Formula & Space group & System & Method & Result \\
\hline
TlNb3O8 & Cmcm & - & r²SCAN & formation energy -2.67 eV/atom \\
NdBiO3 & P4/nmm & - & r2SCAN+U & shear modulus 32 GPa; Young's modulus 80 GPa \\
B20 RuGe (110) & P2₁3 & - & RPBE & adsorption energy of H by RPBE -0.29 eV; adsorption energy of S by RPBE -1.61 eV; adsorption energy of H less that of S by RPBE 1.32 eV \\
SnTe₅ & P2/m & - & r2SCAN+rVV10 & formation energy -0.06 eV/atom \\
corundum-type cobalt(III) oxide & - & - & HSE06 & strongest infrared line in HSE06 616 cm⁻¹; strength of the strongest infrared line in HSE06 1037 km/mol per formula unit; strength per volume of all the infrared lines in HSE06 59.59 km/mol per Å³; share of the strongest infrared line in the strength of all, in HSE06 42 %; highest vibration at Γ, without the longitudinal shift, in HSE06 738 cm⁻¹ \\
YAlHf₂O₇ & Cmcm & native O interstitial (Oᵢ) & the study of a defect (r2SCAN, against HSE06's band edges) & defect's formation energy in mid-gap, under the growth that favours it 2.35 eV; interstitial's formation energy in mid-gap, from its element 1.25 eV \\
BaHfV₂O₈ (201) & C2/m & - & r²SCAN & surface energy 0.59 J/m2 \\
zirconium nickel tin half-Heusler (100) & - & slab: large & the study of adsorption in HSE06+D4 (starting from r2SCAN's structures) & adsorption energy of CO by HSE06+D4 -1.94 eV \\
MoCrB2 & I41md & (114) surface, no spin & LDA & surface energy 3.58 J/m2 \\
Sc2TaS6 & C2/m & - & r2SCAN+D4 & density 3.90 g/cm³; energy above competing phases 122 meV/atom; states at Fermi level 0.36 per eV per atom \\
β-tungsten monoboride (111) & - & - & r²SCAN & surface energy 2.32 J/m2 \\
Sc₂RuGe₂ & C2/m & - & r²SCAN & formation energy -0.83 eV/atom \\